Simulation summary

indium antimonide (InSb$_{7}$) (space group Im$\bar{3}$m, cubic)
functional: PET-OMAD-S (machine-learned potential)
remark: doubtful: the cell and its end members may not have kept one structure
energy of mixing from In and Sb in the I4/mmm structure: -11.73 meV/atom